First-principles data

WTe3Se8 in R-3m, no. 166, pressurized to 2 GPa / DFT-LDA / density of states N(E) averaged over approximately EF ± 0.4 eV: 0.386 states/eV per atom